[r²SCAN] Gd2Pt4ZnSi3 [P-4m2]: density of states at the Fermi energy including spin-orbit interaction = 0.45 per eV per atom
[r²SCAN] NaLaTiO4 [P4/nmm]: bulk modulus B0 = 123 GPa
[r²SCAN] Ca2Pd2As [Immm]: interband imaginary permittivity ε″ at 3 eV = 7.8, interband imaginary permittivity ε″ at 5 eV = 6.2
[r²SCAN] Co21Ge2B6 [Fm-3m]: number of electrons in occupied 3d states per Co atom = 7.8, EF-referenced center of mass of the occupied Co 3d partial DOS = -2.50 eV, number of electrons in occupied 4s states per Ge atom = 1.4, EF-referenced center of mass of the occupied Ge 4s partial DOS = -9.74 eV, number of electrons in occupied 4p states per Ge atom = 3.1, EF-referenced center of mass of the occupied Ge 4p partial DOS = -4.60 eV
[r2SCAN+rVV10] Hg2GeTe4 [I-4]: K/G = 2.04, longitudinal sound velocity = 2.76 km/s, sound velocity vT (shear mode) = 1.50 km/s, mean sound speed = 1.68 km/s, Debye temperature = 156 K, minimum lattice thermal conductivity = 0.31 W/(m K)
[r²SCAN] Cs2Na3TlO4 [P21/c]: average QTAIM charge of Cs = 0.79 e, average QTAIM charge of Na = 0.85 e, average QTAIM charge of Tl = 1.23 e, average QTAIM charge of O = -1.34 e
[r2SCAN+rVV10] KHgAs [P63/mmc]: average atomic basin volume of potassium from Bader analysis = 21.5 Å^3, average atomic basin volume of mercury from Bader analysis = 31.2 Å^3, average atomic basin volume of arsenic from Bader analysis = 34.2 Å^3
[r2SCAN+U+rVV10] K2HgMnCl6 [P-1]: average QTAIM charge of K = 0.88 e, average QTAIM charge of Hg = 0.96 e, average QTAIM charge of Mn = 1.47 e, average QTAIM charge of Cl = -0.70 e
[r2SCAN+rVV10] C16H15ClN2OS [P-1]: heat of formation = -0.1 eV atom⁻¹
[r²SCAN] CaPtCuSi2 [I-4m2]: dNN(Si–Si) = 2.39 angstrom, minimum copper–silicon bond distance d_min = 2.42 angstrom, minimum platinum–silicon bond distance d_min = 2.42 angstrom, minimum calcium–silicon bond distance d_min = 3.15 angstrom
[r²SCAN] NbCo3B2 [P6/mmm]: L* = 81, CIE a* = 0.00, yellowness (b*) = 5, C* = 5
[r2SCAN+rVV10] C4H5N3S [P21/c]: number of electrons in occupied 3p states per S atom = 3.8, sulfur 3p band centre (filled states only, valence band top at zero) = -2.61 eV
[r²SCAN] MgScGaS4 [Pnma]: energy above the convex hull = 0.0 meV atom⁻¹, cohesive energy = 4.49 eV atom⁻¹, ρ_calc = 3.04 g cm⁻³
[r2SCAN+rVV10] Cs3RuO3 [Cmcm]: VB1–VB2 splitting in the spin channel of the VBM = 0.00 eV
[r2SCAN shifted to the HSE06 gap] Li3Pb2US6 [C2/m]: index of refraction at 589 nm almost perpendicular to the ab-plane = 2.67, index of refraction at 8° to the a-axis for a wavelength of 589 nm = 2.89, n (E ∥ b, λ = 589 nm) = 2.94
[r2SCAN+U] TlPu(CO3)2 [C2/c]: minimum carbon–oxygen bond distance d_min = 1.27 angstrom, minimum plutonium–oxygen bond distance d_min = 2.37 angstrom, minimum thallium–oxygen bond distance d_min = 2.90 angstrom